Formula	Space group	Case	Functional	Remark	Result
hexagonal La<sub>2</sub>O<sub>3</sub>	-	complex formed by a native O interstitial and a Zr dopant on a La site, charge 0, spin 1/2, about Cs symmetry, nucleus: O with 1 O at 2.12 Å and 5 La at 2.42 to 2.99 Å, with the most spin	DD-PBE0 on HSE06 geometries	this charge is never the stable one	isotropic ¹⁷O hyperfine coupling a -100 MHz; axial ¹⁷O hyperfine coupling b (A∥ = a + 2b) -77.0 MHz; quadrupole coupling eQVzz/h of ¹⁷O -7.88 MHz; net spin on the atom (in its Voronoi cell) 0.496 electrons
α-quartz GeO2	P3121	S on O's site, charge +1, spin 1/2, about C1 symmetry, nucleus: O with 2 Ge at 1.75 to 1.76 Å, 2.94 Å from the atom with the most spin	r2SCAN on HSE06 geometries	a lower, rearranged state exists; in a test radical the isotropic part was over 25% off the all-electron value	isotropic ¹⁷O hyperfine coupling a -25.9 MHz; axial ¹⁷O hyperfine coupling b (A∥ = a + 2b) -7.61 MHz
monoclinic HfO<sub>2</sub>	-	complex formed by an Y dopant on a Hf site and a S dopant on an O site, charge 0, spin 1/2, on the O site with 3 Hf at a mean 2.08 Å, about C1 symmetry, nucleus: O with 3 Hf at 2.11 to 2.24 Å and 1 Y at 2.32 Å, 2.92 Å from the atom with the most spin	DD-PBE0 on HSE06 geometries	this charge is never the stable one	isotropic ¹⁷O hyperfine coupling a -12.7 MHz; axial ¹⁷O hyperfine coupling b (A∥ = a + 2b) -5.78 MHz; quadrupole coupling eQVzz/h of ¹⁷O 0.45 MHz; net spin on the atom (in its Voronoi cell) 0.039 electrons
rutile TiO<sub>2</sub>	P4<sub>2</sub>/mnm, No. 136	vanadium dopant on a Ti site, charge 0, spin 1/2, about C2v symmetry, nucleus: O with 1 V at 1.73 Å and 2 Ti at 2.11 to 2.12 Å, 1.73 Å from the atom with the most spin	HSE06	its structure isn't quite that of the measured centre	isotropic ¹⁷O hyperfine coupling a 9.77 MHz; axial ¹⁷O hyperfine coupling b (A∥ = a + 2b) 2.83 MHz; quadrupole coupling eQVzz/h of ¹⁷O 1.23 MHz; field-gradient asymmetry η 0.69; net spin on the atom (in its Voronoi cell) -0.054 electrons; net s spin on the atom (in its PAW sphere) -0.002 electrons
alpha-quartz SiO<sub>2</sub>	P3<sub>2</sub>21, No. 154	complex formed by a S dopant on an O site and a Ga dopant on a Si site, charge 0, spin 1/2, about C1 symmetry, nucleus: O with 1 Si at 1.59 Å and 1 Ga at 1.79 Å, 2.89 Å from the atom with the most spin	r2SCAN on HSE06 geometries	in a test radical the isotropic part was over 25% off the all-electron value	isotropic ¹⁷O hyperfine coupling a -18.1 MHz; axial ¹⁷O hyperfine coupling b (A∥ = a + 2b) -11.3 MHz
alpha-Al<sub>2</sub>O<sub>3</sub>	R-3c, No. 167	complex formed by a Zr dopant on an Al site and a C dopant on an O site, charge 0, spin 1/2, about C1 symmetry, nucleus: O with 4 Al at 1.85 to 2.01 Å, 2.66 Å from the atom with the most spin	DD-PBE0 on HSE06 geometries	-	isotropic ¹⁷O hyperfine coupling a -15.1 MHz; axial ¹⁷O hyperfine coupling b (A∥ = a + 2b) -5.34 MHz; quadrupole coupling eQVzz/h of ¹⁷O 2.79 MHz; net spin on the atom (in its Voronoi cell) 0.032 electrons
β-Ga<sub>2</sub>O<sub>3</sub>	-	complex formed by a Fe dopant on a Ga site and an Al dopant on a Ga site, charge +1, spin 2, on the Ga site with 6 O at a mean 2.00 Å and the Ga site with 6 O at a mean 2.00 Å, about C1 symmetry, nucleus: O with 1 Fe at 1.86 Å, 1 Ga at 1.90 Å and 1 Al at 1.99 Å, 1.86 Å from the atom with the most spin	PBEsol on HSE06 geometries	the ground state is unsure	isotropic ¹⁷O hyperfine coupling a -7.42 MHz; axial ¹⁷O hyperfine coupling b (A∥ = a + 2b) 2.64 MHz; net spin on the atom (in its Voronoi cell) 0.151 electrons
cubic Y<sub>2</sub>O<sub>3</sub>	Ia-3, No. 206	Bi dopant on an Y site, charge -1, spin 1/2, on the Y site with 6 O at a mean 2.28 Å, about C3 symmetry, nucleus: O with 4 Y at 2.25 to 2.31 Å, 3.96 Å from the atom with the most spin, mean of 3 alike	r2SCAN on HSE06 geometries	this charge is never the stable one; in a test radical the isotropic part was over 25% off the all-electron value	isotropic ¹⁷O hyperfine coupling a -10.2 MHz; axial ¹⁷O hyperfine coupling b (A∥ = a + 2b) -2.44 MHz
zircon-type HfSiO<sub>4</sub>	-	complex formed by a N dopant on an O site and a N dopant on an O site, charge +1, spin 1/2, about C1 symmetry, nucleus: O with 1 Si at 1.62 Å and 2 Hf at 2.07 to 2.40 Å, 2.62 Å from the atom with the most spin	DD-PBE0 on HSE06 geometries	a lower, rearranged state exists	isotropic ¹⁷O hyperfine coupling a 1.30 MHz; axial ¹⁷O hyperfine coupling b (A∥ = a + 2b) -4.98 MHz; quadrupole coupling eQVzz/h of ¹⁷O -3.11 MHz; net spin on the atom (in its Voronoi cell) 0.028 electrons
baddeleyite (ZrO<sub>2</sub>)	-	complex formed by a F dopant on an O site and an Al dopant on a Zr site, charge +1, spin 1/2, on the O site with 3 Zr at a mean 2.09 Å, about C1 symmetry, nucleus: O with 3 Zr at 2.13 to 2.24 Å and 1 O at 2.38 Å, with the most spin	PBEsol on HSE06 geometries	a lower, rearranged state exists	isotropic ¹⁷O hyperfine coupling a -29.8 MHz; axial ¹⁷O hyperfine coupling b (A∥ = a + 2b) -80.5 MHz; quadrupole coupling eQVzz/h of ¹⁷O -7.68 MHz; net spin on the atom (in its Voronoi cell) 0.528 electrons
cubic MgO	Fm-3m, No. 225	complex formed by a Sc dopant on a Mg site and a F dopant on an O site, charge 0, spin 1, about Cs symmetry, nucleus: O with 6 Mg at 2.06 to 2.14 Å, 3.62 Å from the atom with the most spin	HSE06	the ground state is unsure	isotropic ¹⁷O hyperfine coupling a -50.3 MHz; axial ¹⁷O hyperfine coupling b (A∥ = a + 2b) -2.98 MHz; quadrupole coupling eQVzz/h of ¹⁷O 0.35 MHz; field-gradient asymmetry η 0.48; net spin on the atom (in its Voronoi cell) 0.055 electrons; net s spin on the atom (in its PAW sphere) 0.011 electrons
zinc blende GaAs	F-43m, No. 216	complex formed by a Si dopant on a Ga site and an O dopant on an As site, charge +1, spin 1/2, about C1 symmetry, nucleus: O with 1 Si at 1.62 Å and 1 Ga at 1.98 Å, part of the defect, 3.08 Å from the atom with the most spin	HSE06	this charge is never the stable one	isotropic ¹⁷O hyperfine coupling a -87.8 MHz; axial ¹⁷O hyperfine coupling b (A∥ = a + 2b) -4.47 MHz; quadrupole coupling eQVzz/h of ¹⁷O -5.84 MHz; field-gradient asymmetry η 0.34; net spin on the atom (in its Voronoi cell) 0.074 electrons; net s spin on the atom (in its PAW sphere) 0.010 electrons
HfZrO4	Pc	F on O's site next to Ga on Hf's site, polar orthorhombic phase, Hf and Zr in alternate (001) planes, charge +1, spin 1/2, on the O site with 2 Hf and 1 Zr at a mean 2.11 Å, about C1 symmetry, nucleus: O with 1 Ga at 2.02 Å, 1 Zr at 2.37 Å and 1 Hf at 2.40 Å, with the most spin	DD-PBE0 on HSE06 geometries	a lower, rearranged state exists	isotropic ¹⁷O hyperfine coupling a -49.5 MHz; axial ¹⁷O hyperfine coupling b (A∥ = a + 2b) -128 MHz; quadrupole coupling eQVzz/h of ¹⁷O -13.5 MHz; net spin on the atom (in its Voronoi cell) 0.860 electrons
h-BN	P6<sub>3</sub>/mmc, No. 194	complex formed by an O dopant on a N site and an O dopant on a N site, at the measured lattice, charge -1, spin 1/2, about C1 symmetry, nucleus: O with 2 B at 1.37 Å, part of the defect, 2.56 Å from the atom with the most spin	HSE06	-	isotropic ¹⁷O hyperfine coupling a -3.99 MHz; axial ¹⁷O hyperfine coupling b (A∥ = a + 2b) -0.68 MHz; net spin on the atom (in its Voronoi cell) 0.007 electrons; net p spin on the atom (in its PAW sphere) 0.002 electrons